DFT results

[r2SCAN] N vacancy near the interface of Si3N4 deposited on the polar faces of GaN, GaN(0001)/a-Si3N4, Ga face, interface 1, 3.7 Å into a-Si3N4, site coordinated by 3 Si (remark: one site in one model; shallow levels aren't counted; the defect moves or rebonds away from this site; includes a wider rearrangement of the stack): stable charge with the Fermi level at the VBM of GaN = 1 e, stable charge with the Fermi level at the CBM of GaN = -1 e